DFT results

We ran BEEF-vdW on a (11-20)-oriented film of PtPdNi2 (about 8 Å thick, with Zn for the outermost Pd) and found that its electron work function is 4.85 eV.

When a (001)-oriented surface of TiNb2 in Cmcm, no. 63 (9.5 Å film) is calculated with DFT-r2SCAN, the electron work function is 4.62 eV.

When a (101)-oriented surface of Sc5Pt4Sn in P4/mmm, no. 123 (12.8 Å film) is calculated with MGGAC, the electron work function is 3.83 eV.

When the (010) surface of Ba2Zn2Al in C2/m (4.9 Å film) is calculated with DFT-r2SCAN, the electron work function is 2.16 eV.

When a (100)-oriented surface of LaIrSbO in P4/nmm, no. 129 (10.5 Å film) is calculated with DFT-PBEsol, the electron work function is 3.62 eV.

When a (11-20)-oriented surface of YHfPt4Ga2 in P-6m2, no. 187 (10.7 Å film) is calculated with DFT-HSE06, the electron work function is 4.24 eV.

We ran DFT-r2SCAN on a (11-20)-oriented film of PtAg3 (about 8 Å thick ({110} on the underlying cubic axes), with Au for the outermost Ag) and found that its electron work function is 4.89 eV.

We ran DFT (LDA) on the (110) surface of Ru2CoNi2Al5 in P4mm (6.2 Å film) and found that its electron work function is 4.94 eV.

When the (010) surface of ScHfGe4 in Amm2 (7.6 Å film) is calculated with r2SCAN+SOC, the electron work function is 4.50 eV.

We ran DFT-PBEsol on a (100)-oriented film of BaZn2Sb2 (about 13 Å thick (on the ordered crystal's own axes)) and found that its electron work function is 3.73 eV.

We ran DFT-PBEsol on the (101) surface of VRh in P4/mmm (6.5 Å film) and found that its electron work function is 4.85 eV.

We ran DFT-r2SCAN on a (110)-oriented surface of Ti2MoAu in Fm-3m, no. 225 (4.5 Å film) and found that its electron work function is 4.39 eV.

When a (100)-oriented film of Ba2TaAs3 (about 13 Å thick (on the ordered crystal's own axes)) is calculated with optPBE-vdW, the electron work function is 2.64 eV.

When a (100)-oriented surface of ZrNb2VN4 in Imm2, no. 44 (7.4 Å film) is calculated with DFT-r2SCAN, the electron work function is 3.77 eV.

We ran HISS+SOC on the (010) surface of Au3Sb2 in Pbam (12.6 Å film) and found that its electron work function is 4.75 eV.

We ran DFT-HSE06 on a (101)-oriented film of CoAu5 (about 11 Å thick ({331} on the underlying cubic axes), with Ag for the outermost Au) and found that its electron work function is 4.24 eV.

We ran HSE12s on a (010)-oriented surface of Ca2PtAu in Amm2, no. 38 (5.8 Å film) and found that its electron work function is 3.07 eV.

When the (110) surface of Ta8Nb3 in C2/m (8.9 Å film) is calculated with DFT-PBEsol, the electron work function is 4.16 eV.

We ran r2SCAN+SOC on the (100) surface of TaPd in P4/nmm (9.8 Å film) and found that its electron work function is 4.05 eV.

We ran DFT-r2SCAN on the (001) surface of Nb2Ru in I4/mmm (4.8 Å film) and found that its electron work function is 3.59 eV.

We ran optB86b-vdW on a (010) film of Ca3Pd (about 10 Å thick) and found that its electron work function is 2.83 eV.

We ran BEEF-vdW on a (110)-oriented surface of Y4RuCu3 in P4/mmm, no. 123 (7.2 Å film) and found that its electron work function is 3.54 eV.

When a (001)-oriented surface of Ta10Nb in C2/m, no. 12 (14.2 Å film) is calculated with SG4, the electron work function is 3.69 eV.

When the (010) surface of Hf2ZnSi in P21/m (9.2 Å film) is calculated with DFT-HSE06, the electron work function is 4.01 eV.